Simulation summary

r²SCAN run on zircon (ZrSiO4), interstitial ruthenium finished: QTAIM charge of the Ru atom with the defect in the -2 charge state = -0.88 e